Simulation summary

formula & symmetry & system & theory & remark & result \\
\hline
gallium arsenide (GaAs) & - & chromium substitutional on gallium & r2SCAN & - & distance between Cr and its nearest neighbor As in the +1 charge state 2.43 Å; distance of the Cr atom from the lattice site, charge +1 0.09 Å; distance between Cr and its nearest neighbor As in the 0 charge state 2.44 Å; distance of the Cr atom from the lattice site, charge 0 0.04 Å; distance between Cr and its nearest neighbor As in the -1 charge state 2.45 Å; distance of the Cr atom from the lattice site, charge -1 0.02 Å \\
phosphorus on the Ru sublattice at the Σ3 (112)[1-10] symmetric tilt grain boundary in RuAl with the CsCl structure & - & solute concentration per unit boundary area: 1.15 nm⁻² & PBEsol + Landauer transport & the same calculation in r2SCAN missed its lab check on pure metals' clean boundaries; may not be converged & RA_doped − RA_clean 0.319 fΩ m²; resistance–area product (RA) 0.941 fΩ m²; mean reflection coefficient for electrons 56.2 %; Landauer G/A 0.5975 ×10¹⁵ S/m² \\
otherwise clean Ge(001)-2×1 & - & reaction BCl2* → BCl* + Cl* (decomposition of an adsorbed fragment; the group's Cl moves to a surface Ge atom that is two bonds from its site, and its B atom bonds to a surface Ge atom that is two bonds from its site) at the two atoms of one dimer (Ge-BCl2 and Ge-Cl), 2.56 nm² cell & HSE06-D3(BJ)//r2SCAN+rVV10 & r2SCAN+rVV10 missed its lab check on barriers & barrier height 1.37 eV; activation energy for the back reaction 0.55 eV \\
gaseous AlHCl & - & name: chlorohydridoaluminium & binary-encounter-Bethe (BEB) theory on Hartree-Fock orbitals with an ωB97M-V threshold & not checked against measurements & total electron-impact ionization cross section at 70 eV 6.95 Å²; total electron-impact ionization cross section at 100 eV 6.42 Å²; total electron-impact ionization cross section at 200 eV 4.73 Å²; total electron-impact ionization cross section at 500 eV 2.61 Å²; total electron-impact ionization cross section at 1000 eV 1.55 Å² \\
tungsten (W) & - & migration of the nitrogen interstitial, path: the lowest for long-range travel & PBEsol & - & activation energy for migration 0.79 eV \\
nonpolar orthorhombic Pbcn polymorph of HfO2 in which Sc occupies 12.5% of the metal positions and F occupies 6.25% of the anion positions & - & unstressed, disorder represented by a single Hf28Sc4O60F4 quasirandom cell & r2SCAN & not checked against measurements & relative energy (polar Pca2_1 phase = 0) 28.3 meV per formula unit \\
NiCp2 adsorbed on Ni(111) & - & - & RPBE//rev-vdW-DF2 & the same calculation in rev-vdW-DF2 missed its lab check & adsorption energy E_ads (negative = bound) 0.05 eV; formation energy E_f with respect to solid nickel and gaseous CH4 and H2 14.01 eV \\
amorphous InGaZnO4 of low density (4.75 g/cm³) & - & O atom (bonded to 1 In and 3 Zn at 1.98 to 2.12 Å), defect-free, quenched sample 5 & r2SCAN with semicore states & such values missed their lab check; a learned potential made the glass & electric quadrupole coupling constant C_Q of the O-17 nucleus -3.13 MHz \\
CH2CHO* → CH2CO* + H* on Ir(111) & - & - & r2SCAN+rVV10//rev-vdW-DF2 & the same calculation in rev-vdW-DF2 missed its lab check & ETS − EIS, with the adsorbed reactant as initial state 0.11 eV \\
gas-phase reaction In(OMe)3 + NH3 → In(NH2)(OMe)2 + MeOH & - & - & PBE0-D3(BJ) & not checked against measurements; the saddle lies below the separated products; the reactants first form a complex; the barrier from the reactants' complex may be much higher & enthalpy of activation at 298 K (one step, relative to separated reactants) -49.8 kJ mol⁻¹; entropy of the transition state relative to the separated reactants at 298 K and 1 bar, single step -149 J/(mol K) \\
an uncharged 180° domain wall in an SnS-type monolayer of SnS & - & at +4% strain along the armchair axis with the other axis held, started on a row with an upper metal, two walls per 6 cells & PBEsol & not checked against measurements; the wall may be at a saddle, and functionals differ widely & domain-wall energy per unit length (negative when stripes are favoured) 21.96 meV/Å; peak polar displacement between the walls normalised to that of the uniformly polarised layer 0.65 \\
a 4-layer stack of WSi2N4 in AbBcBbA BcCaCcB AbBcBbA BcCaCcB stacking & - & sites lettered from the bottom, anions in capitals & optB86b-vdW & not checked against measurements & vdW gap d_vdW between layers 1 and 2 from the bottom (atomic plane to atomic plane) 2.988 Å; vdW gap d_vdW between layers 2 and 3 from the bottom (atomic plane to atomic plane) 2.989 Å; vdW gap d_vdW between layers 3 and 4 from the bottom (atomic plane to atomic plane) 2.988 Å \\
rutile GeO2 & P42/mnm & interstitial Na, in the lowest form on its migration path & r2SCAN & not checked against measurements & V_rel (q = +1, EF = VBM) 13.2 Å3; V_rel (q = +1, EF = CBM) 21.4 Å3 \\
non-crystalline Sc2O3 & - & - & DD-PBE0 on r2SCAN+rVV10 cells & a learned potential made the glass & calculated band gap including tail states 6.14 eV \\
gaseous PBr2⁻ & - & singlet, anion of: phosphorus dibromide & ωB97X-D3(BJ) & - & q_Hirshfeld(P) -0.37 e; Hirshfeld charge on each Br atom -0.32 e \\
V2GaC & P63/mmc & r2SCAN structure & HSE06 + Boltzmann transport with a constant mean free path & not checked against measurements & transverse ordinary magnetoresistance Δρ/ρ0 (three-axis mean, B × mean free path = 100 T·nm) 0.97 %; transverse ordinary magnetoresistance Δρ/ρ0 (three-axis mean, B × mean free path = 1000 T·nm) 25 %; longitudinal orbital magnetoresistance Δρ/ρ at Bℓ = 100 T nm, averaged over three axes 0.41 %; longitudinal orbital magnetoresistance Δρ/ρ at Bℓ = 1000 T nm, averaged over three axes 11 % \\
Ru at the Σ9 (221)[1-10] symmetric tilt grain boundary in fcc Cu & - & one solute atom per 0.77 nm² & r2SCAN & this method missed its lab check & min E_seg vs. substitutional solute in bulk Cu (E_seg < 0: segregation favored) 0.02 eV \\
silicon (Si) & - & substitutional tin atom, atoms exchanged with reservoirs of the pure elements & HSE06 & not checked against measurements & formation energy ΔEf with the Fermi level at the center of the bandgap 0.64 eV; equilibrium charge state for a mid-gap Fermi level 0.00 e; formation energy (charge 0, Fermi level at VBM) 0.64 eV \\
gas-phase dissociative electron attachment e⁻ + NMe3 → CH2NMe2⁻ + H & - & parent molecule: trimethylamine & B2GP-PLYP-D3(BJ)//ωB97X-D3(BJ) & not checked against measurements & thermodynamic threshold energy at 0 K 4.17 eV \\
polar orthorhombic (Pca21) HfO2 with C on 6.25% of the cation sites & - & stress-free, one quasi-random Hf30C2O64 cell, lowest unconstrained path found for polarization reversal in 32 formula units & PBEsol & not checked against measurements & barrier height for polarization switching 36.5 meV per formula unit \\
the gas-phase dissociative electron attachment e⁻ + Al(SiH3)Cl2 → AlCl2⁻ + SiH3 & - & - & ωB97M-V//ωB97X-D3(BJ) & not checked against measurements & thermodynamic threshold energy at 0 K 0.64 eV \\
technetium–thallium neutral-atom pair in isolation & - & lowest-energy electronic solution found & scalar-relativistic r2SCAN & - & energy gap between the two lowest electronic configurations found at 1 Å 0.13 eV; energy gap between the two lowest electronic configurations found at 1.1 Å 0.04 eV; energy gap between the two lowest electronic configurations found at 1.2 Å 0.06 eV; energy gap between the two lowest electronic configurations found at 1.3 Å 0.30 eV; energy gap between the two lowest electronic configurations found at 1.4 Å 0.45 eV; energy gap between the two lowest electronic configurations found at 1.5 Å 0.30 eV \\
CH3CH(CH2)CH3 ligand loss from Al(CH3CH(CH2)CH3)(Me-amd)* to give Al(Me-amd)* and CH3CH(CH2)CH3* on the Al/Rh termination of RhAl(110) & - & Me-amd: N,N'-dimethylacetamidinate & RPBE//rev-vdW-DF2 & this method puts whole depositions too far uphill & reaction energy relative to isolated adsorbed species, without coadsorbate interactions -0.30 eV \\
reaction Si(CH3)(OC(CH3)(CHC(CH3)(O)))* → acac* + SiCH3* on Ru(0001) & - & acac: acetylacetonate & harmonic transition-state theory on r2SCAN+rVV10//rev-vdW-DF2 & the same calculation in rev-vdW-DF2 missed its lab check on barriers & log10 k_fwd (s⁻¹) at 200 °C 8.8; log10 k_fwd (s⁻¹) at 300 °C 9.7; log10 k_fwd (s⁻¹) at 400 °C 10.3; log10 of the reverse rate coefficient in s⁻¹ per surface site at 300 °C, for unit coverages of the reacting species 8.5 \\
Ni3Si & Pm-3m & Ni-Si divacancy & r2SCAN & this method missed its lab check on diffusion in compounds; uses lower magnetic states in which it wasn't relaxed & activation energy for migration 0.85 eV; activation enthalpy of diffusion, ΔHf + ΔHm, at stoichiometry and 300 °C 4.33 eV; migration energy referenced to the lowest-energy metastable state on the migration path 0.74 eV \\
gas-phase reaction W(nPr)Cl5 → WCl5 + nPr & - & - & a collision-limit estimate on r2SCAN-D4//PBE0-D3(BJ) & not checked against measurements; spin-orbit coupling is treated only roughly & upper-limit estimate of log10(k∞ / s⁻¹) at T = 200 °C 10.5; upper-limit estimate of log10(k∞ / s⁻¹) at T = 300 °C 12.1 \\
titanium diboride (TiB2) & P6/mmm, hexagonal & migration of the hydrogen interstitial, H in 2-fold B coordination at the rate-determining saddle point for three-dimensional diffusion & r2SCAN & rough, from a coarse k-mesh & trace of the relaxation volume tensor 3.5 Å3 \\
a-HfO2 (F coverage: 6.7 nm⁻²) & - & reaction F* + RuO4 → RuO4F* (bound by one of its O in the place of that F), 1.19 nm² surface unit cell & r2SCAN+rVV10 & not checked against measurements; one patch of a glass that a learned potential made; the slab has a lower form & ΔEr for forming the adsorbed products from the non-interacting reactants 0.30 eV \\
gaseous ZrCl4(NMe3) & - & name: tetrachloro(trimethylamine)zirconium & binary-encounter-Bethe (BEB) theory on Hartree-Fock orbitals with an ωB97M-V threshold & not checked against measurements; Hartree-Fock's electronic state may differ from DFT's & peak total electron-impact ionisation cross-section 25.6 Å²; energy of the electron-impact ionisation cross-section maximum 74 eV \\
H interstitial near the Si3N4–Si(001) interface & - & 7.2 Å from interface 1 into the Si, q = +1: bonded to 2 Si, q = -1: bonded to 1 Si & HISS & one site in one model; a metastable level in HSE06; the same calculation in HSE06 missed its lab check & E(+1/0) − EV, with EV of Si 1.19 eV; E(0/-1) − EV, with EV of Si 0.97 eV \\
antiphase boundary on (1 1 1) with displacement vector 1/2[1 -1 0] in L12 Al3Lu & - & - & r2SCAN & not checked against measurements & anti-phase boundary energy 0.671 J m-2 \\
non-crystalline In–Ga–Zn oxide with [In]:[Ga]:[Zn] = 1:1:2 & - & O vacancy (charge +1; the missing O was bonded to 1 In, 1 Ga and 2 Zn; nearest metals Zn at 1.8 Å, Zn at 2.1 Å, In at 2.1 Å, Ga at 2.4 Å and Zn at 3.5 Å) & r2SCAN & not checked against measurements; a learned potential made the glass; it may ionize in a larger cell; this form is never the stable one in HSE06 & overall ESR hyperfine broadening from In, Ga and H nuclei (standard deviation σ) 30.8 mT; square root of the second central moment of the full EPR spectrum due to In, Ga and H hyperfine interactions without the nucleus contributing most 17.0 mT; participation ratio P of the spin distribution (~160-atom cell, whole cell = 1) 0.072 \\